Computed values

Task: estimate the r²SCAN with HSE06 band edges result for Cr in an interstitial position in hawleyite (CdS) (remark: a lower state may be missing).
Answer: 0–0 transition energy for hole capture starting from charge state +1 1.05 eV, Franck–Condon relaxation energy on hole trapping by the +1 charge state 0.43 eV, average phonon energy for hole capture in charge state +1 26 meV, lower bound on the HR factor for hole capture at charge +1 16.5, classical activation energy for non-radiative capture of a hole by the defect with charge +1 0.23 eV and emission linewidth at 300 K for hole capture by the +1 charge state 0.37 eV

Q: What does ωB97M-V//r²SCAN+rVV10 give for NF3 adsorbed on the amorphous Al2O3 surface carrying 7.2 OH per square nanometre (molecular adsorption, coverage 0.90 nm⁻²) (remark: not checked against measurements; one small patch, and a learned potential made the glass; the surface is metastable, as it has a lower form)?
A: The E_slab+ads − E_slab − E_ads,free is -0.39 eV.

Q: What does harmonic transition-state theory on rev-vdW-DF2 give for the reaction Ru(EtCp)2* → Ru(EtCp)* + (EtCp)* on Ru(0001) precovered with 7.5 NH per nm² (surface cell area 1.59 nm²) (remark: this method missed its lab check on clean surfaces' barriers; a lower path, on which other bonds change too, may exist; the path may rise further; only an estimate, as no saddle converged; may be too fast, as any rise to the separated fragments isn't counted)?
A: The log10 of the forward rate coefficient in s⁻¹ at 200 °C is -8.3, the log10 of the forward rate coefficient in s⁻¹ at 300 °C is -4.5, the log10 of the forward rate coefficient in s⁻¹ at 400 °C is -1.7 and the log10 of the unblocked reaction probability per gas-surface encounter at 300 °C (no blocking by the layer) is -13.4.

Q: What does ωB97M-V//r²SCAN+rVV10 give for the etch step (*N)Si(OH)3 + HCOOH(g) → *NH + Si(OCHO)(OH)3(g) (HCOOH breaking the last Si-N back bond; once the site has reacted with 2 H2O) on β-Si3N4(0001) with a NH2 coverage of 6.0 nm⁻² and a NH coverage of 6.0 nm⁻² (1.50 nm² surface cell) (remark: not checked against measurements)?
A: The adsorption energy before reaction (negative if bound) is -0.82 eV, the energy of the separated products relative to the separated reactants is 0.04 eV, the reaction energy to the adsorbed products, referenced to the separated reactants, excluding desorption is -1.15 eV and the desorption energy of the product molecule is 1.19 eV.

Q: What does r²SCAN give for an O atom (bonded to 4 In; 3.33 Å from the defect) at interstitial H (charge +1; as a hydroxyl; nearest metals In at 2.6 Å, In at 2.7 Å, In at 2.8 Å, Ga at 3.0 Å and In at 3.2 Å) in amorphous In-Ga-Zn oxide (In:Ga:Zn = 10:1:1) (remark: such values missed their lab check; a learned potential made the glass; the sign means little, as η is near 1)?
A: The NQCC C_Q for ¹⁷O is -1.85 MHz and the electric field gradient asymmetry parameter is 0.98.

Task: estimate the LDA result for tetragonal P42/nmc ZrO2 with Si substituting 6.25% of the cations (polar-phase (111) in-plane lattice, ε∥ = -1%, this phase in its lowest-energy epitaxial orientation, single quasirandom Zr30Si2O64 supercell) (remark: the same calculation in r2SCAN+rVV10 missed its lab check; functionals disagree widely).
Answer: one third of the trace of the static dielectric tensor at fixed strain 38.8, zero-frequency out-of-plane permittivity, strain-clamped, with the fourfold axis roughly 55° from the film normal 41.3, smallest eigenvalue of the static εr tensor at zero strain change 21.0, intermediate principal static dielectric constant (strain-clamped) 41.6 and highest principal static k value at fixed strain 53.9

Task: estimate the LDA on r²SCAN+rVV10 geometries result for a short-circuited SrRuO3/PbZr0.5Ti0.5O3/SrRuO3 (001) capacitor with a tetragonal P4mm film and SrO-terminated electrodes (17 cation planes thick, ending in (Zr,Ti)O2, ordered alloy, cubic perovskite SrRuO3 strained to fit the film, abrupt single-domain model) (remark: the same calculation in HSE06 missed its lab check; sensitive to spin; a band edge is near the Fermi level in r2SCAN+rVV10, so carriers may spill into the film).
Answer: electron barrier height for polarization directed away from the interface 1.75 eV, n-type SBH (polarization into the interface) -0.06 eV, p-type SBH (polarization away from the interface) 0.62 eV and Schottky barrier for holes ΦBp (P toward the contact) 2.44 eV

Task: estimate the LAK on r²SCAN geometries result for an O atom (bonded to 2 In, 1 Ga and 1 Zn; 3.07 Å from the defect) at an O vacancy holding two H (charge +2; as one H on metal and a hydroxyl; the missing O was bonded to 2 In and 2 Zn; nearest metals In at 2.0 Å, In at 2.2 Å, Zn at 2.2 Å, Zn at 2.3 Å and Ga at 3.4 Å) in reduced-density amorphous InGaZnO4 (ρ = 5.24 g cm⁻³) (remark: such values missed their lab check; a learned potential made the glass; the sign means little, as η is near 1).
Answer: NQCC C_Q for ¹⁷O -2.23 MHz

Q: What does r²SCAN+rVV10 give for a coherent epitaxial Re film on Ta(110)?
A: The lower principal misfit strain (positive if stretched) (against its own hcp (0001)) is -2.2 %, the higher principal misfit strain (positive if stretched) (against its own hcp (0001)) is 19.7 % and the in-plane misfit strain with respect to bcc (110) of the same atomic volume (positive in tension) is 7.0 %.

Task: estimate the LC-ωPBE-D3(BJ)/SMD//B3LYP-D4 result for Zr-O bond breaking by HF2⁻(aq) in ZrO2 modeled as a Zr(OH)2F-OZr(OH)3 cluster (plus 3 explicit H2O, etchant conc. 1 M, route beginning with attachment of the incoming group to the metal) (remark: this method missed its lab check; the change with temperature is unreliable; the metal has fewer neighbors than in many solids, so may react far more easily than its film; the metal may hold too few waters; ωB97M-V's barriers on metals are below measured ones; forms with a further bridge, which can be much lower, were left out).
Answer: per-bond log10 TST rate (rate in s⁻¹) for 1 M etchant at T = 80 °C 4.0

Task: estimate the harmonic transition-state theory on r²SCAN+rVV10//rev-vdW-DF2 result for the reaction Co(tmeda)* → Co(CH3N(CH2)CH2CH2N(CH3)CH3)* + H* on Si-terminated CoSi2(111) (tmeda: tetramethylethylenediamine) (remark: the same calculation in rev-vdW-DF2 missed its lab check on barriers).
Answer: log10 of the forward rate coefficient in s⁻¹ at 200 °C 3.1, log10 of the forward rate coefficient in s⁻¹ at 300 °C 4.9, log10 of the forward rate coefficient in s⁻¹ at 400 °C 6.3 and log10 of the reverse rate coefficient in s⁻¹ per surface site at 300 °C, for unit coverages of the reacting species 4.1

Task: estimate the TASK on r²SCAN geometries result for GaN (P63mc) with Zn on 1.39% of the Ga sites (6.1×10²⁰ cm⁻³) (periodic array of neutral dopants, at the undoped r2SCAN lattice, no spin-orbit coupling) (remark: the same calculation in HSE06 missed its lab check; the mass is rough, as the band is strongly mixed).
Answer: optical m* for p-type carriers 1.67 m₀ and ωp (unscreened) 0.710 eV

Q: What does r²SCAN on HSE06 geometries give for the N self-interstitial in wurtzite GaN (P63mc) (charge state +2, total spin 1/2, approximate point group C1)?
A: The summed spin population Σρ(Ga) is 0.09 electrons and the summed spin population Σρ(N) is 0.91 electrons.

Q: What does r²SCAN give for an O atom (bonded to 2 In and 2 Zn; 2.71 Å from the defect) at an O vacancy holding one H (charge +1; as H on metal; the missing O was bonded to 1 In, 1 Ga and 2 Zn; nearest metals Zn at 1.9 Å, Zn at 1.9 Å, In at 2.3 Å, Ga at 2.9 Å and Ga at 3.6 Å) in amorphous indium gallium zinc oxide with an atomic ratio of In:Ga:Zn = 1:1:2 (remark: not checked against measurements; a learned potential made the glass; without the cell's charged background, about 0.2 eV higher per unit of positive charge; with the core hole its sign may differ)?
A: The ΔEB(O 1s, initial state) with respect to the pristine-film O average is 0.02 eV and the O 1s binding energy shift in the initial-state approximation, relative to the same atom without the defect is 0.20 eV.

Task: estimate the harmonic transition-state theory on optB88-vdW//rev-vdW-DF2 result for the reaction Al(CH3CH(CH2)CH3)2(CH3)* → Al(CH3CH(CH2)CH3)(CH3)* + CH3CH(CH2)CH3* on Al-terminated Al3Ta(110) (remark: the same calculation in rev-vdW-DF2 missed its lab check on barriers; a bond is so stretched that an adsorbate may be little more than its pieces; the saddle has no imaginary mode on a rigid slab; the path may not begin at the reactant's pose).
Answer: log10 of the forward rate coefficient in s⁻¹ at 200 °C 8.6, log10 of the forward rate coefficient in s⁻¹ at 300 °C 9.2 and log10 of the forward rate coefficient in s⁻¹ at 400 °C 9.7

Q: What does ωB97M-V/SMD//B3LYP-D4 give for transition state 3 in the aqueous-phase Si–Ge scission of the SiGe model cluster Si(GeH3)(OH)2-GeH3 by NH3 (3 further explicit waters, etchant at 1 mol/L, associative path; at this point: H transfer)?
A: The charge of the central Si in Knizia's intrinsic atomic orbital scheme is 1.49 e and the charge of the departing Ge atom in the intrinsic atomic orbital basis is -0.15 e.

Q: What does PW6B95-D3(BJ)//ωB97X-D3(BJ) give for an intermediate of the gas-phase ligand exchange Pt(MeCp)(CH3)3 + AlCl3 → Pt(CH3)3Cl + Al(MeCp)Cl2 (on the singlet surface, new bonds made with the old ones still present) (remark: not checked against measurements)?
A: The enthalpy minus the summed enthalpies of the isolated reactants, all at 298 K is -94.6 kJ/mol.

Task: estimate the ωB97M-V/SMD//B3LYP-D4 result for the transition state in the aqueous cleavage of the Sn-O bond of Sn(OH)3-OSn(OH)3 (a cluster model of SnO2) by acid hydrolysis with H3O⁺ (2 further explicit waters, etchant at 1 mol/L, hydrolysis; at this point: Sn-O breaks).
Answer: WBI of the Sn–O bond to the leaving group 0.07, charge of the central Sn in Knizia's intrinsic atomic orbital scheme 2.01 e and charge of the departing O atom in the intrinsic atomic orbital basis -0.89 e

Q: What does rev-vdW-DF2 give for SF4 adsorbed on a bare NiAl(110) slab (coverage 1.08 per nm², reacted: split into S (on Al and Ni), 2 × F (on Al and Ni) and 2 × F (on Al), 4 S-F bonds opened) (remark: the same calculation in r2SCAN+rVV10 missed its lab check; other products may be lower)?
A: The reactive chemisorption energy, gas-phase reference (negative = exothermic) is -8.56 eV.

Q: What does r²SCAN ΔSCF give for C on S's site next to a vacancy of S in 2H-WS2 (P63/mmc) (2H polytype, at the measured lattice, charge 0, atom: C with 3 W at 1.97 Å, part of the defect) (remark: such values missed their lab check)?
A: The C 1s BE shift referenced to the carbon-on-sulfur defect with charge -2 is 2.08 eV, the initial-state contribution to the C 1s core-level shift relative to substitutional C on the S site in charge state -2 is 1.74 eV and the core-hole screening contribution to the C 1s binding-energy shift with respect to substitutional C_S with charge -2 is 0.34 eV.

Q: What does r²SCAN+rVV10 give for CO adsorbed on bare θ-TaN(0001), ending in Ta (coverage 1.12 per nm², intact) (remark: a lower site may have been missed; the surface is metastable, as it has a lower form)?
A: The surface preparation energy (distortion to the adsorption geometry) is 0.19 eV, the E(adsorbate in adsorbed geometry) − E(relaxed free adsorbate) is 2.03 eV, the interaction term of the adsorption energy, with adsorbate and surface in their deformed geometries is -5.50 eV, the dispersion component of the adsorption energy from the nonlocal correlation functional is -0.21 eV, the change in zero-point energy upon adsorption is 0.06 eV and the highest adsorbate harmonic frequency is 1115 1/cm.

Task: estimate the PBE0-D3(BJ)/SMD//B3LYP-D4 result for the aqueous cleavage of the Si-O bond of SiF3-OSi(CH3)3 (a cluster model of a silylated oxide or low-k film) by HF2⁻ (3 further explicit waters, etchant at 1 mol/L, associative path) (remark: this method missed its lab check; no saddle was found, so a constrained structure stands in for it).
Answer: ΔG‡(TS1) vs. separated reactants (Si–F formation, 25 °C) 34.1 kJ/mol

Q: What does HSE give for substitutional In on the Hf site in ordered Hf0.5Zr0.5O2 (Cmmm) (remark: a lower state may be missing; a charge may not be stable; the host's gap may be too narrow; not checked against measurements)?
A: The acceptor ionization energy (0/-1) is 0.41 eV and the (0/-1) thermodynamic transition level below the conduction band edge is 4.90 eV.

Q: What does B2GP-PLYP-D3(BJ)//ωB97X-D3(BJ) give for the gas-phase dissociative electron attachment e⁻ + GeMe3(OSiH3) → GeMe3⁻ + SiH3O (remark: not checked against measurements)?
A: The thermodynamic energy threshold E_thr at 0 K is 3.76 eV.

Task: estimate the r²SCAN on HSE06 geometries result for a substitutional Cu dopant in C (Fd-3m) (charge +1, spin 1, about C3v symmetry, nucleus: Cu with 7 C at 1.79 to 2.48 Å, part of the defect and with the most spin).
Answer: net spin within the atom's Voronoi cell 0.411 electrons

Q: What does RPBE give for a 2-atom Au cluster on Co(0001) (lowest form found, unreacted with the surface) (remark: the same calculation in r2SCAN+rVV10 missed its lab check)?
A: The binding energy per atom relative to isolated adatoms (positive = bound) is 0.00 eV, the binding energy of one atom to the rest of the adsorbed cluster, relative to an isolated adatom (positive if bound) is -0.01 eV, the excess energy per atom relative to the bulk metal is -0.13 eV and the cohesive energy per atom of the adsorbed cluster, including its bonding to the surface, vs. free atoms (positive = bound) is 2.59 eV.

Task: estimate the LDA result for rutile TiO2 ((110) film strained 50% of the way to the lattice of RhO2, space group Cmm2, the ideal rutile cell's axes a ≤ b, single domain at 0 K and fixed strain) (remark: the same calculation in r2SCAN+rVV10 missed its lab check; functionals disagree on how polar it is; the cell is polar, so this may be a frozen ferroelectric's response; its symmetry isn't settled; undoped rutile TiO2 comes out much too soft).
Answer: ΔD/(ε0 ΔE) normal to the film between E = ±1 MV/cm 237, out-of-plane induced polarization at 1 MV/cm 20.89 μC cm⁻² and stored energy density at an out-of-plane field of 1 MV/cm 7.87 J/cm³

Task: estimate the r²SCAN result for H interstitial in amorphous In-Ga-Zn-O (In:Ga:Zn = 3:2:1) (charge +1, H bonded to an O whose In neighbours lie at 2.12 and 2.26 Å, next O at 1.8 Å from the H) (remark: a learned potential made the glass; this method's wavenumbers just missed their lab check).
Answer: calculated harmonic O-H stretch frequency 3466 1/cm, O–H bond length 0.976 angstrom and net charge on H by Bader partitioning 0.59 e

Q: What does ωB97X-D3(BJ) give for gaseous MoOS2 (name: oxodisulfidomolybdenum)?
A: The Hirshfeld charge on Mo is 0.79 e, the Hirshfeld charge on O is -0.32 e and the per-atom S Hirshfeld charge is -0.24 e.

Task: estimate the RPBE//rev-vdW-DF2 result for the reaction RhH* + H* → Rh* + H2* on Rh(111).
Answer: barrier height from the separately adsorbed reactants 0.70 eV

Q: What does HSE give for an O atom (bonded to 3 Al at 1.78 to 1.81 Å; 1.7 Å into the amorphous Al2O3 from the interface at the C face (000-1) of 4H-SiC) in a stack of Al2O3 on 4H-SiC(0001) (remark: one small model of the interface)?
A: The IAO partial charge on O in the ground state is -0.89 e.

Q: What does r²SCAN+rVV10 give for a substrate-free ZrO2 film with a thickness of 8 cation layers, cut parallel to the (101) plane of the polar Pca21 crystal (slab at +1.5% equibiaxial strain, polar axis along [001], coverage of 1 OH⁻ (positive face) and 1 H⁺ (negative face) per 38 Å²) (remark: not checked against measurements)?
A: The relative change in interlayer spacing from the bulk value for cation layers 7 and 8 (layer 1 at the positive face of the polarisation) is -11.6 %.